Crystal	Space group	Functional	Computed least direct gap [eV]
Ag₂CuO₇P₂	C2/c	HSE06	3.33